Computed values

Formula & Case & Theory & Remark & Result \\
\hline
amorphous InGaZnO4 (cooled at 3 K/ps) & O atom (bonded to 3 In and 1 Ga at 1.86 to 2.31 Å), defect-free, quenched sample 1 & LAK on r2SCAN geometries & such values missed their lab check; a learned potential made the glass & nuclear quadrupole coupling constant C_Q of ¹⁷O -1.75 MHz \\
amorphous SiO2 film surface with an areal OH density of 4.1/nm² & Mo(CO)6 adsorbed on a full inhibitor layer of trimethoxy(propyl)silane (bound by Si(nPr)(OMe)3 + H* → SiC5H13O2* + CH4O; 2.8 per nm²), less one molecule per cell,, in-plane cell area 1.45 nm² & r2SCAN+rVV10 & one patch of a glass that a learned potential made; the slab has a lower form & d_min(C_molecule–O_surface) 2.87 Å; elevation of the precursor's Mo above the highest non-hydrogen atom of the undisturbed layer -0.8 Å; net Bader charge on the adsorbed molecule -0.04 e \\